Calculated properties

Within r²SCAN, substitutional F on the O site in cubic Y2O3 (μ_tot(q = 0) = 1 μB, μ_tot(q = -1) = 0 μB, q = 0 in a metastable atomic configuration) (remark: it has rearranged away from the named sites; this method missed its lab check) is found to have a transition level above valence band (0/-1) of 3.95 eV and a transition level below conduction band (0/-1) of 0.72 eV.
Within PBEsol, the complex formed by substitutional F on the O site and an O vacancy in wurtzite BeO (ground-state configuration along the migration path) (remark: a rival form or path lies close; not checked against measurements) is found to have a relaxation volume (charge +1, Fermi level at the valence band top) of 0.1 Å³ and a relaxation volume (charge +1, Fermi level at the conduction band bottom) of 7.8 Å³.
Within ωB97M-V/SMD//B3LYP-D4 with no outer waters, the conversion of [RuO(OH)4] to [RuO2(H2PO4)(OH)(H2O)] in water with uptake of H3PO4 and release of H2O (ligand, in any protonation state: phosphate) (remark: not checked against measurements, and ωB97M-V/SMD's mean absolute error on binding constants is 9.3 log units; a closed shell was kept, though an open one is lower) is found to have a log10 of the equilibrium constant at 25 °C of -2.1 and a standard Gibbs energy of reaction at 25 °C of 12.1 kJ/mol.
Within HSE06 on r2SCAN+rVV10 geometries, a free-standing (100) film of 8 cation layers cut from tetragonal (P42/nmc) HfO2 (indexed on a 3.6 × 3.6 × 5.2 Å cell, with 1 × (O replaced by NH) on each face per 37 Å² cell) (remark: not checked against measurements; it may have no barrier to the lower form; sensitive to the arrangement of H; only metastable; the k-mesh can miss a band edge) is found to have an electron affinity (mean of both faces) of 1.26 eV.
Within ωB97M-V/SMD//B3LYP-D4, the third transition state in the aqueous cleavage of the Ti-O bond of Ti(OSiH3)2(OH)-OSiH3 (a cluster model of a silicate of Ti) by HF (3 further explicit waters, etchant at 1 mol/L, a path on which the metal first binds the new group; at this point: Ti-O breaks) is found to have a Ti-O Wiberg bond order (bond to the leaving group) of 0.03, an intrinsic atomic orbital charge on the central Ti of 1.53 e and an intrinsic atomic orbital charge on the leaving O of -0.89 e.
Within r²SCAN, the complex formed by substitutional Fe on the Ga site and substitutional S on the N site in wurtzite GaN [P63mc] (charge 0, Cs symmetry, local vibrational mode: the highest of 3, mainly a stretch of Ga-S, in a phonon gap) is found to have a share of the mode's kinetic energy (on the defect's S) of 0.75, a share of the mode's kinetic energy (on a Ga 2.23 Å from the defect's S) of 0.18, a share of the mode's kinetic energy (on a Fe 2.25 Å from the defect's S) of 0.03 and an angle of the motion from the c axis (for the defect's S) of 63 degrees.
the reaction Ir(EtCp)(cod)* → Ir(cyclo[C(CHCH3)CHCHCHCH])(cod)* + H* on Ir(211) precovered with 7.7 O per nm² (1.82 nm² cell, cod: 1,5-cyclooctadiene) was studied in r2SCAN+rVV10//rev-vdW-DF2 (remark: the same calculation in rev-vdW-DF2 missed its lab check on clean surfaces' barriers; the clean surface was searched harder than the layer; it binds differently on the clean surface), where its energy of the transition state less that on the clean surface, both relative to the gas equals 3.06 eV.
gaseous Mg(iPr)2 (name: diisopropylmagnesium) was studied in ωB97X-D3(BJ), where its zero-point energy equals 5.025 eV.
Within BEEF-vdW + harmonic transition-state theory on rescaled rev-vdW-DF2 geometries and vibrations, inward diffusion of O at the Si-terminated hexagonal MoSi2(10-11) surface (the most weakly bound atom of an adsorbed layer of 5.6 O atoms/nm² (4 per cell), with the others left on the surface, from its most stable site on the surface to that up to 2.15 Å deep) (remark: not checked against measurements; rough, as the saddle is mainly a motion of other atoms; the saddle leads to a state with a displaced host atom) is found to have a log10 of the rate constant in s⁻¹ (200 °C) of -9.2, a log10 of the rate constant in s⁻¹ (300 °C) of -5.3 and a log10 of the rate constant in s⁻¹ (400 °C) of -2.5.
Within G0W0@ωB97X-D3(BJ)//ωB97X-D3(BJ), gaseous BOCl (name: chlorooxoboron) (remark: not checked against measurements) is found to have a binding energy of occupied level 5 (counted from the highest, with levels of like energy grouped) of 27.7 eV and a binding energy of occupied level 6 (counted from the highest, with levels of like energy grouped) of 31.1 eV.
Within HSE06, V_O near the Al2O3/InP(001) interface (In-terminated InP) (5.8 Å into the amorphous Al2O3 from interface 1, the upper cation-terminated (001) face of InP against Al2O3, at a site bonded to 3 Al) (remark: one site in one model; this method missed its lab check) is found to have an isotropic Al-27 hyperfine coupling of the atom with the most spin (charge state +1) of 310.3 MHz.
HfO2 (polar orthorhombic Pca2₁) doped with Y on 6.25% of the cation sublattice and charge-balanced by vacancies on 1.56% of O sites (biaxially strained (-1%) (001) film, single Hf30Y2O63 SQS, coherent polarization reversal, O-crossing path through Pbcm (cation planes traversed)) was studied in r2SCAN+rVV10, where its mean travel of the anions relative to the cations equals 0.700 Å and its effective charge of an anion over its travel equals -2.01 e.
Within r²SCAN, Mg diffusion along the coincidence interface of Cu(001) with TiN(001) (matched at 13:9 surface cells, rotated by 33.7°, TiN strained by 1.5% and 1.5%) (remark: this method missed its lab check; an idealized interface) is found to have a migration barrier of the pair of substitutional Mg and a vacancy on Cu sites (along [110]) of 1.07 eV, a migration barrier of the pair of substitutional Mg and a vacancy on Cu sites (along [-110]) of 1.07 eV, a migration barrier of the Mg interstitial or interstitialcy (along [110]) of 1.76 eV and a migration barrier of the Mg interstitial or interstitialcy (along [-110]) of 1.76 eV.
the reactant complex of the gas-phase ligand exchange In(C2H5)2(CH3) + Zn(C2H5)2 → In(C2H5)3 + Zn(C2H5)(CH3) (singlet) was studied in ωB97M-V//ωB97X-D3(BJ) (remark: not checked against measurements), where its enthalpy at 298 K relative to the separated reactants equals -31.9 kJ/mol.
a bilayer of HfSSe (S-Hf-Se from the bottom) on GaSe in AbbA AcB stacking (sites lettered from the bottom, anions in capitals, strained to a common lattice) was studied in r2SCAN+rVV10 (remark: not checked against measurements), where its energy relative to AbbA BaC stacking equals 61.04 meV per unit cell, its interlayer spacing between the facing atomic planes equals 3.768 Å and its electrostatic potential step (vacuum above minus below) equals -141.3 mV.
Within HSE06, the complex formed by an Au substitutional and the vanadium interstitial in c-Si (charge +2, spin 1, about C2v symmetry, nucleus: Si with 3 Si at 2.35 to 2.39 Å, 1 V at 2.45 Å and 1 Au at 2.48 Å, 2.45 Å from the atom with the most spin, mean of 2 alike) is found to have a net spin on the atom (in its Voronoi cell) of -0.122 electrons, a net s spin on the atom (in its PAW sphere) of -0.011 electrons, a net p spin on the atom (in its PAW sphere) of -0.067 electrons and a net d spin on the atom (in its PAW sphere) of 0.008 electrons.
gaseous SbCl3(py) (name: trichloro(pyridine)antimony) was studied in binary-encounter-Bethe (BEB) theory on G0W0 levels//ωB97X-D3(BJ) (remark: not checked against measurements), where its electron-impact ionization rate coefficient (Maxwellian electrons, kT = 2 eV) equals 7.6e-16 m³/s, its electron-impact ionization rate coefficient (Maxwellian electrons, kT = 3 eV) equals 6.4e-15 m³/s, its electron-impact ionization rate coefficient (Maxwellian electrons, kT = 5 eV) equals 4.1e-14 m³/s and its electron-impact ionization rate coefficient (Maxwellian electrons, kT = 10 eV) equals 2.1e-13 m³/s.
A Ga atom (bonded to 4 O and 1 H; to 4 O without the defect; 2.11 Å from the defect) at an O vacancy holding one H (charge -1; as H on metal; the missing O was bonded to 1 In and 2 Ga; nearest metals Ga at 1.3 Å, Ga at 1.8 Å, In at 2.4 Å, Ga at 3.1 Å and Ga at 3.6 Å) in amorphous In-Ga oxide (In:Ga = 1:5) was studied in r²SCAN (remark: such values missed their lab check; a learned potential made the glass; the structure isn't a minimum in HSE06; it may ionize in a larger cell; metals trap two of the electrons, and in HSE06 such forms are almost never as stable as charge +1), where its quadrupole coupling C_Q of ⁷¹Ga equals -17.4 MHz and its field-gradient asymmetry η equals 0.61.
Within DD-RSH-CAM, substitutional Gd on the Sr site in cubic SrTiO3 (remark: this method missed its lab check; 4f levels left out) is found to have a transition level above valence band (+1/0) of 3.94 eV and a transition level below conduction band (+1/0) of 0.33 eV.
Within RPBE//rev-vdW-DF2, HCl(ads) → Cl(ads) + H(ads) on Al/Co-terminated CoAl(110) with a preadsorbed Cl coverage of 7.7 nm⁻² (slab area 0.91 × 10⁻¹⁴ cm² per cell) (remark: any barrier to entering the layer is left out; the saddle is mainly another motion than the bond's breaking) is found to have an energy of the transition state relative to the gas-phase reactant of 0.70 eV.
Within r²SCAN, a Ga atom (bonded to 5 O; 3.34 Å from the defect) at an O vacancy holding two H (charge +2; as one H on metal and a hydroxyl; the missing O was bonded to 3 Ga; nearest metals Ga at 1.9 Å, Ga at 2.3 Å, Ga at 2.5 Å, Ga at 2.7 Å and Ga at 2.9 Å) in amorphous-phase Ga2O3 (remark: not checked against measurements; a learned potential made the glass; without the cell's charged background, about 0.2 eV higher per unit of positive charge; with the core hole its sign may differ) is found to have an initial-state Ga 1s binding-energy shift (relative to its element's mean in the defect-free film) of -0.01 eV and an initial-state Ga 1s binding-energy shift (relative to the same atom without the defect) of 0.03 eV.
Within r2SCAN+rVV10, antipolar orthorhombic (Pbca) HfO2 with Nd on 6.25% of the cation sites and compensating vacancies on 1.56% of the O sites (clamped to the polar phase's (111) plane at +2% biaxial strain, in its own lowest orientation, one quasi-random Hf30Nd2O63 cell) is found to have a mean Bader charge of Nd of 2.22 e, a mean Bader charge of Hf of 2.73 e and a mean Bader charge of O of -1.37 e.
A Ga atom (bonded to 4 O; 3.98 Å from the defect) at an O vacancy holding one H (charge +1; as H on metal; the missing O was bonded to 1 In and 2 Ga; nearest metals Ga at 1.8 Å, Ga at 1.9 Å, In at 2.4 Å, Ga at 3.2 Å and Ga at 3.5 Å) in amorphous In-Ga-Zn oxide (In:Ga:Zn = 1:4:1) was studied in LAK on r2SCAN geometries (remark: such values missed their lab check; a learned potential made the glass), where its quadrupole coupling C_Q of ⁷¹Ga equals -20.4 MHz.
Si-N scission by HF with H3PO4 (aqueous, SiCN modeled as the cluster Si(CH3)(NH2)2-NHSiH3) (with 3 extra water molecules treated explicitly, 1 mol L⁻¹ preassembled etchant, via an associative pathway) was studied in ωB97M-V/SMD//B3LYP-D4 (remark: this method missed its lab check; in ωB97M-V/SMD it lies below a neighboring minimum, so is no barrier from that side), where its Gibbs energy of the second transition state relative to the separated reactants (H transfer, 25 °C) equals -38.7 kJ/mol.
The reaction Zr* + 4 F* + 2 CO(g) → Zr vacancy + ZrF4(CO)2(g) at a top Zr atom (originally bonded to 6 F) on amorphous form of ZrF4 (periodic surface cell, 1.39 nm² in area) was studied in r2SCAN+rVV10 (remark: not checked against measurements; one site of one small amorphous model), where its overall reaction energy per atom removed equals 2.35 eV.
Within CCSD(T)//ωB97X-D3(BJ), the gas-phase dissociative electron attachment e⁻ + Te(OH)(OtBu) → Te(OH)⁻ + OtBu (remark: not checked against measurements) is found to have a thermochemical threshold energy at 0 K of 0.76 eV.
Within r2SCAN+rVV10, a shorted capacitor of wurtzite Al0.67Sc0.33N (0001) between Mo(110) electrodes (8 cation planes thick, ordered alloy with zigzag chains of the rarer cation, at +2% biaxial strain, bcc Mo strained to fit the film, abrupt single-domain model, planes counted from the interface that the polarization points away from) (remark: not checked against measurements; the electrode is strained by up to 5.7%) is found to have a density of states at the Fermi level in cation plane 7 of 0.011 per eV per cation and a density of states at the Fermi level in cation plane 8 of 0.058 per eV per cation.
In2O3:Mo (Ia-3, [Mo] = 9.5×10²⁰ cm⁻³, 3.12% of In sites) (ordered array of neutral impurities, 6 nearest-neighbor O, pure host's r2SCAN lattice, local symmetry -3, spin-orbit coupling neglected) was studied in r²SCAN (remark: not checked against measurements; another form is close in energy, and other methods may prefer it; one dopant per cell can't show mixed charge states; dopant states pin the Fermi level, so the carrier count is an estimate), where its number of free electrons per dopant equals 0.22.
The C interstitial in ZrSiO4 [I41/amd] was studied in HSE06 (remark: a lower state may be missing; the host's gap may be too narrow; this method missed its lab check), where its transition level above valence band (+4/+2) equals 2.51 eV, its transition level below conduction band (+4/+2) equals 3.95 eV, its transition level above valence band (+2/0) equals 3.24 eV, its transition level below conduction band (+2/0) equals 3.22 eV, its transition level above valence band (0/-1) equals 4.06 eV and its transition level below conduction band (0/-1) equals 2.40 eV.
One H2O molecule in vitreous Hf2Si2O5N2 (transition state with closest guest–host pair H···O at 1.40 Å, in one cell's bottleneck centred 1.69 Å from the nearest atom of the glass without the guest) was studied in r2SCAN+rVV10 (remark: a learned potential made the glass; bonds of the glass change; for the intact gas, which may also react with the glass; the gas reacts beyond the saddle; a lower path may be missing), where its Bader charge of the molecule equals -0.10 e, its longest bond length in the molecule equals 1.057 Å, its largest displacement of an atom of the glass equals 1.04 Å, its strain energy of the glass equals 3.55 eV and its strain energy that stays once the gas is removed equals 0.49 eV.
Within rev-vdW-DF2, Si3H8 adsorbed on Co/Si-terminated CoSi(100) precovered with 1.9 (Cp) per nm² (1.56 nm² cell) (remark: this method missed its lab check on clean surfaces; an adsorbate has partly split; an adsorbed state may be short-lived; it may split as it lands) is found to have an adsorption energy (negative if bound) of -3.12 eV.
Within LDA, rutile TiO2 with 1 Ti replaced by Y and 1 by V in a supercell of 16 formula units (stress-free P1 cell, most stable atomic arrangement found, axes from the ideal rutile unit cell (a ≤ b)) (remark: the same calculation in r2SCAN+rVV10 missed its lab check; the rutile cell can't hold a distortion that may lower it; the cell is polar, so this may be a frozen ferroelectric's response; undoped rutile TiO2 comes out much too soft) is found to have a soft-mode frequency along a of 59 cm-1, a soft-mode frequency along b of 59 cm-1, a soft-mode frequency along c of 74 cm-1, a soft-mode share of the ionic permittivity along a of 0.29, a soft-mode share of the ionic permittivity along b of 0.26 and a soft-mode share of the ionic permittivity along c of 0.23.